Simulation summary

rhombohedral tantalum ditelluride in R3m, 2D form, layer number N = 1 by rVV10 → heat of formation -0.12 eV per atom
monoclinic Pb4Se3Sn4Te5 in Cm by r2SCAN meta-GGA → heat of formation -0.43 eV per atom
BaInBi4 in F-43m by vdW-DF-cx → heat of formation -0.32 eV per atom
trigonal In6PtSr2 in P-3m1 by PET-OMat-S (machine-learned potential) → heat of formation -0.45 eV per atom
monoclinic MoSe8Ti2Zr in C2/m by vdW-DF-C09 (remark: doubtful: it includes the strain energy of another functional's geometry) → heat of formation -1.04 eV per atom
hexagonal MoPt5 in P-62m by HSE06 hybrid DFT (remark: doubtful: it includes the strain energy of another functional's geometry) → heat of formation -0.19 eV per atom
Cs2BaCd2Se4 in C2/m by SevenNet-0+D3(BJ) (machine-learned potential) → heat of formation -1.19 eV per atom
tetragonal Ge2Ni4Pd3PtTi2 in I4mm by MACE-MPA-0 (machine-learned potential) → heat of formation -0.43 eV per atom
monoclinic La4N2SSe2 in C2/m by r2SCAN meta-GGA → heat of formation -2.18 eV per atom
hexagonal Al9CaIr2 in P6/mmm by r2SCAN-L (remark: doubtful: it includes the strain energy of another functional's geometry) → heat of formation -0.53 eV per atom
orthorhombic CsCuSe2Zn in Cmme by PET-OMAD-S (machine-learned potential) → heat of formation -0.69 eV per atom
rhombohedral Al2La4Zn in R-3m by PET-OMAD-S (machine-learned potential) → heat of formation -0.27 eV per atom